Computed values

Task: estimate the LDA result for NiO in Fm-3m (spins ferromagnetic).
Answer: net magnetic moment 0.00 μB per atom

Task: estimate the r²SCAN+SOC result for RuCr$_2$ in #164 (remark: doubtful).
Answer: density of states within about 0.2 eV of the Fermi level 1.037 states/eV per atom, largest spin moment on one atom 2.823 μB and largest orbital moment on one atom, in size 0.062 μB

When unstrained MoTaN (Z phase, filled θ-CuTi type, P4/nmm) is measured, a = 3.081, c = 7.8 Å.
Task: estimate the r2SCAN result for MoTaN in #129 (+2% uniaxial strain parallel to [001]).
Answer: lattice constant a 3.068 Å, lattice constant c 7.986 Å, density 12.86 g/cm³, mean distance to the nearest neighbour 2.207 Å, shortest distance from N to its first shell of neighbours 2.197 Å and longest distance from N to its first shell of neighbours 2.318 Å

Task: estimate the rSCAN result for CdNa$_2$Br$_4$ in #65 (-2.25% uniaxial strain parallel to [001]).
Answer: onset of strong absorption (10 per μm) 4.722 eV, reflectance at 589 nm 9.092 %, refractive index at 589 nm 1.863, extinction coefficient at 589 nm 0.000, refractive index at 193 nm 2.323 and extinction coefficient at 193 nm 0.432

Task: estimate the TM result for ZnNaK$_2$F$_6$ in #87 (remark: doubtful).
Answer: calculated band gap 0.00 eV

Q: What does mBJ give for Ti$_2$GaCuO$_6$ in #146 (-1.2% (10$\bar{1}$0) biaxial strain)?
A: The calculated band gap is 0.84 eV.

Task: estimate the RPA@r²SCAN result for V$_5$Ta in #164.
Answer: formation energy 0.01 eV per atom

Q: What does PBEsol give for Zn$_2$NiO$_4$ in #74 (-1.5% (010) biaxial strain) (remark: doubtful: the average over energy may be far from the value at the Fermi level itself, and can even change the other way)?
A: The density of states within about 0.4 eV of the Fermi level is 0.377 states/eV per atom.

Q: What does HSE06 give for TiGeO4 in I-4?
A: The calculated smallest direct gap is 6.357 eV.

Task: estimate the PET-OMat-S (machine-learned potential) result for Ga$_3$In$_2$P$_5$ in #8.
Answer: volume 23.0 Å³ per atom

Q: What does RS-DDH give for C$_3$H$_{12}$InN in #160?
A: The calculated smallest direct gap is 7.701 eV.

Task: estimate the PBEsol result for ZnPd$_2$CoSc$_4$ in #166.
Answer: elastic constant C33 175.9 GPa, elastic constant C44 43.28 GPa, Poisson's ratio (Hill average) 0.331, longitudinal speed of sound in a polycrystal 5.189 km/s, transverse speed of sound in a polycrystal 2.610 km/s and elastic Debye temperature 339.6 K